DFT-r2SCAN gives rhombohedral Bi2Pb2STe4 [#160] a computed energy gap of 0.4 eV.

DFT-HSE06 predicts that rhombohedral NiLaSi2 [#166] has a computed energy gap of 0.0 eV.